First-principles data

DD-RSH-CAM predicts that substitutional germanium on the antimony site (Ge$_{Sb}$) in IrSb$_{2}$ (space group P2$_{1}$/c) (Wyckoff position 4e at (0.16, 0.64, 0.32)) has a (0/−) defect level above the top of the valence band of 0.00 eV and a (0/−) defect level below the bottom of the conduction band of 0.54 eV.
HSE06 predicts that a missing oxygen atom (V$_{O}$) in barium digermanate (BaGe$_{2}$O$_{5}$) (space group Cmce) (Wyckoff position 8e at (0.25, 0.25, 0.25)) (remark: further charges may be stable) has a (2+/0) defect level above the top of the valence band of 3.15 eV and a (2+/0) defect level below the bottom of the conduction band of 0.76 eV.